Simulation summary

[DFT (r2SCAN)] AgInS2 (silver indium sulfide) [R-3m]: E_f = -0.55 eV/atom